DFT results

| compound | space group | case | theory | result |
|---|---|---|---|---|
| tetragonal Rh4CoAl5 | P4/mmm | (110) surface plane, 8.3 Å film | LDA | near-Fermi-level density of states (DOS, window half-width ≈ 0.2 eV) 0.479 states/eV per atom; maximum local spin moment 0.005 μ_B |
| niobium gallium carbide MAX phase | - | (11-20) surface plane, 4.7 Å film | r²SCAN | average nearest-neighbor distance ⟨dNN⟩ 2.256 Å; extent of the slab's atomic coordinates along the surface normal 2.978 Å; shortest interatomic distance 2.060 Å |